DFT results

1. Ni2Cu5 (C2/m, no. 12): GGA-PBE minimum distance between any two atoms 2.513 Å
2. Li3AlGa2S3Se3 (Cm, no. 8): r²SCAN minimum distance between any two atoms 2.449 Å
3. Ga6P5As (C2, no. 5): GGA-PBE minimum distance between any two atoms 2.382 Å
4. CoNiGeSi (P21/m, no. 11): GGA-PBEsol minimum distance between any two atoms 2.232 Å